compound  space group  theory  crystallographic density D_x [g/cm³]  average nearest-neighbour interatomic distance [angstrom]  cell length a [angstrom]  c-axis lattice parameter [angstrom]  average Rh-site bond length (12 nearest neighbors) [angstrom]
Cr2RhCu  No. 123  PBEsol  9.316  2.529  3.576  3.770  2.575